Simulation summary

YRh5 (space group P6/mmm), cell and coordinates from the r²SCAN meta-GGA by PBEsol + Boltzmann transport with a constant relaxation time (remark: the same calculation in r2SCAN missed its lab check on Hall coefficients for a constant mean free path) -> ordinary weak-field Hall coefficient at 295 K (negative if electron-like) (field along a) 1.11 ×10⁻¹⁰ m³/C, ordinary weak-field Hall coefficient at 295 K (negative if electron-like) (field along c) 0.915 ×10⁻¹⁰ m³/C, ordinary weak-field Hall coefficient at 295 K (negative if electron-like) (averaged over directions) 1.04 ×10⁻¹⁰ m³/C
vacancy on the O sublattice at the 180° ferroelectric domain wall on (010) in polar orthorhombic (Pca2₁) HfO2, tetragonal mode in phase across the wall, in-register polar layers, +2 charge state, defect position (0.25, 0.75, 0.25) in nonpolar parent cell units, O site of coordination number 3, one defect every 106 Å² of wall by r²SCAN on r²SCAN+rVV10 geometries (remark: not checked against measurements; a lower form on the path isn't counted; uncorrected for its images' field, which can attract the wall) -> binding energy to the wall (positive if they attract) 0.325 eV
Cu(acac)2 → Cu(CH3C(O)CHC(CH2)O)(acac) + H (all species adsorbed on Cu(111)), acac: acetylacetonate by r²SCAN+rVV10//rev-vdW-DF2 (remark: this method puts whole depositions too far uphill) -> reaction energy (each species adsorbed separately) -0.13 eV
low-density amorphous InGaZnO4 (5.53 g/cm³), O atom (bonded to 1 In and 2 Ga; 3.31 Å from the defect) at an O vacancy holding two H (charge +2; as one H on metal and a hydroxyl; the missing O was bonded to 3 In and 1 Ga; nearest metals Ga at 1.9 Å, In at 2.3 Å, In at 2.4 Å, In at 2.6 Å and In at 3.5 Å) by LAK on r²SCAN geometries (remark: such values missed their lab check; a learned potential made the glass; includes a lasting rearrangement of the glass) -> quadrupole coupling C_Q of ¹⁷O 4.20 MHz
Aurivillius-phase SrBi2Ta2O9 (space group Cmc21), Zn on Ta's site, with the pure elements as reservoirs by rev-vdW-DF2 with HSE06 band edges (remark: not checked against measurements) -> formation energy with Fermi level in mid gap 7.98 eV, most stable charge with Fermi level in mid gap -3 e
isolated neutral Xe–Ir diatomic system, unrestricted formalism, lowest electronic state obtained by scalar-relativistic r²SCAN -> net number of unpaired spins (1.5 Å apart) 1, net number of unpaired spins (1.6 Å apart) 1, net number of unpaired spins (1.8 Å apart) 1, net number of unpaired spins (2 Å apart) 1, net number of unpaired spins (2.2 Å apart) 1, net number of unpaired spins (2.4 Å apart) 1
gas-phase dissociation BMe2(NMe2)⁺ → BMe2 + NMe2⁺ by ωB97M-V//ωB97X-D3(BJ) (remark: not checked against measurements; a ground state's spin is unsure; the ion is taken intact, though it has a lower isomer) -> dissociation energy at 0 K 5.75 eV
WSi2 (space group I4/mmm), Ni in solid solution, chemical potentials bounded by the elemental phases or spontaneous vacancy formation, competing compounds not considered by PBEsol on r²SCAN geometries (remark: the same calculation in r2SCAN missed its lab check; may not be converged with the cell's size; this route is in doubt) -> equilibrium activation energy of diffusion by W vacancies, from its most stable site (W-rich) 10.73 eV, equilibrium activation energy of diffusion by Si vacancies, from its most stable site (W-rich) 2.56 eV, equilibrium activation energy of diffusion by W vacancies, from its most stable site (Si-rich) 8.20 eV, equilibrium activation energy of diffusion by Si vacancies, from its most stable site (Si-rich) 4.05 eV
bare Mo(110) substrate, ordered monolayer of the thiol C12H23F3S (R-SH → RS* + ½ H2, R = 12,12,12-trifluorododecyl), 3.58 × 10¹⁴ molecules/cm², 1 per cell by optB88-vdW on rev-vdW-DF2 geometries (remark: not checked against measurements; noisy by about 0.05 eV) -> work function of the uncoated surface 4.85 eV
NiSi2 (space group Fm-3m), native Ni interstitial, in an interstitial hole (non-split), lowest formation energy among the sites found by PBEsol + dilute-defect thermodynamics with r²SCAN vibrations (remark: not checked against measurements; which defect holds an off-stoichiometry is unsure) -> log10 of the equilibrium concentration per lattice site at 400 °C (stoichiometric crystal) -12.8, log10 of the equilibrium concentration per lattice site at 400 °C (0.2 at.% excess Ni) -10.7, log10 of the equilibrium concentration per lattice site at 400 °C (0.2 at.% excess Si) -15.8
gaseous Hf(OSi(NH2)3)(MeCp)(CH3)2 by ωB97X-D3(BJ) -> dipole moment 1.95 D
a-InGaZnO (In:Ga:Zn = 2:1:3), O atom (bonded to 1 In and 2 Zn; 3.74 Å from the defect) at an O vacancy holding one H (charge -1; as H on metal; the missing O was bonded to 1 In, 2 Ga and 1 Zn; nearest metals Ga at 1.3 Å, In at 1.7 Å, Zn at 2.7 Å, Ga at 3.1 Å and Zn at 3.3 Å) by r²SCAN (remark: not checked against measurements; a learned potential made the glass; metals trap two of the electrons, and in HSE06 such forms are almost never as stable as charge +1; without the cell's charged background, about 0.2 eV higher per unit of positive charge; with the core hole its sign may differ) -> initial-state O 1s binding-energy shift (relative to its element's mean in the defect-free film) -0.64 eV, initial-state O 1s binding-energy shift (relative to the same atom without the defect) 0.21 eV
bare TiN(100) slab, MoO2Cl2 adsorbed on a full inhibitor layer of ethanethiol (bound by EtSH → C2H5S* + ½ H2; 5.0 per nm²), less one molecule per cell,, lateral cell area 1.78 nm², under 10 Pa of gas by transition-state theory on r²SCAN+rVV10 (remark: not checked against measurements; its electronic state is in doubt; the inhibitors move aside, over an unknown barrier; with estimated vibrations) -> log10 of the equilibrium fractional coverage by the intact molecule, ignoring reactions (400 °C) 0.0
bond scission of adsorbed NH2N that gives NH2* and N* on rhodium (111) by optB88-vdW//rev-vdW-DF2 (remark: not checked against measurements) -> reaction energy (each species adsorbed separately) -1.05 eV
NH on O-precovered Ir(111) (quarter monolayer, fcc hollows, 2×2 periodicity), adsorbed as the whole molecule, 0.98 per square nanometre by r²SCAN+rVV10 (remark: not checked against measurements) -> adsorption energy (negative if bound) -4.28 eV
the gas-phase dissociative electron attachment e⁻ + SiF2(NHMe) → SiF2⁻ + NHMe by CCSD(T)//ωB97X-D3(BJ) (remark: not checked against measurements) -> thermochemical threshold energy at 0 K 2.02 eV